Simulation summary

Ga (elemental gallium) (Cmce, No. 64), (010) face, 7.7-Å-thick slab; PBE+D3(BJ) (remark: doubtful: it includes the strain energy of another functional's geometry); E_surf 1.0 J/m^2; vs measured: Ga (Cmce): mean surface energy 0.767 J/m² (283 to 293 K)
Ta4InTe4Se4(001) (F-43m, No. 216), 11.2-Å-thick slab; PET-OMat-S (machine-learned potential); E_surf 0.2 J/m^2
rock-salt LaSe (Fm-3m), (110) surface, 12.8 Å film; MACE-MPA-0 (machine-learned potential); E_surf 0.8 J/m^2
BaMg2N2 (P2/m), (110) surface, 5.4 Å film; DFT-PBE; E_surf 0.0 J/m^2
Hf2ZrWC4(010) (C2/m, No. 12), 8.0-Å-thick slab; DFT-r2SCAN (remark: doubtful: it includes the strain energy of another functional's geometry); E_surf 3.2 J/m^2
AgCuAl2(11-20) (R3m, No. 160), 4.3-Å-thick slab; SevenNet-0 (machine-learned potential); E_surf 1.0 J/m^2
orthorhombic caesium lead bromide(010), 9.1-Å-thick slab; PET-MAD-S 1.6 (machine-learned potential); E_surf 0.2 J/m^2
Pt2GeSi(010) (P21/m, No. 11), 7.4-Å-thick slab; DFT-PBE; E_surf 1.2 J/m^2
Cu2GaAlO4(010) (C2/m, No. 12), 5.9-Å-thick slab; MACE-MPA-0 (machine-learned potential); E_surf 1.0 J/m^2
Ti2Ga(10-10) (P63/mmc, No. 194), 3.9-Å-thick slab; vdW-DF-C09 (remark: doubtful: it includes the strain energy of another functional's geometry); E_surf 2.5 J/m^2
ullmannite-type PdSbS (P213), (001) surface, 12.5 Å film; DFT-r2SCAN (remark: doubtful: it includes the strain energy of another functional's geometry); E_surf 0.5 J/m^2
thortveitite-type Cd2As2O7 (C2/m), (110) surface, 5.6 Å film; MACE-MPA-0 (machine-learned potential); E_surf 0.4 J/m^2
Hg2P3Cl(001) (C2/c, No. 15), 15.0-Å-thick slab; PET-OMat-S+D3(BJ) (machine-learned potential); E_surf 0.7 J/m^2
SrCu2Sb2(100) (P4/nmm, No. 129), 4.5-Å-thick slab; DFT-r2SCAN; E_surf 0.6 J/m^2
TiAuAg2(110) (P4/mmm, No. 123), 7.1-Å-thick slab; EAM (force field); E_surf 1.0 J/m^2
rutile SnO2 (P42/mnm), (100) surface, 4.8 Å film; PW91 (remark: doubtful: it includes the strain energy of another functional's geometry); E_surf 1.1 J/m^2
roquesite (copper indium disulfide), (110) face, 5.8-Å-thick slab; PET-OMAD-S+D3(BJ) (machine-learned potential); E_surf 0.8 J/m^2
ZrTiSi2(100) (Pmn21, No. 31), 7.5-Å-thick slab; AM05 (remark: doubtful: it includes the strain energy of another functional's geometry); E_surf 2.0 J/m^2
Al4BiAs2Sb (R3m), (11-20) surface, 10.7 Å film; rev-vdW-DF2 (remark: doubtful: it includes the strain energy of another functional's geometry); E_surf 0.6 J/m^2
LiBiSeTe(100) (Pmn21, No. 31), 4.5-Å-thick slab; SCAN (remark: doubtful: it includes the strain energy of another functional's geometry); E_surf 0.2 J/m^2
TiMo(010) (Cmmm, No. 65), 18.4-Å-thick slab; DFT-PBEsol (remark: doubtful: it includes the strain energy of another functional's geometry); E_surf 2.4 J/m^2
Zn2SO (P4/mmm), (110) surface, 9.5 Å film; DFT-PBEsol; E_surf -0.1 J/m^2
TaNb2N3(11-20) (P-6m2, No. 187), 4.4-Å-thick slab; PET-OMat-S (machine-learned potential); E_surf 2.7 J/m^2
B33 ZrNi (Cmcm), (001) surface, 8.0 Å film; DFT-r2SCAN (remark: doubtful: it includes the strain energy of another functional's geometry); E_surf 2.0 J/m^2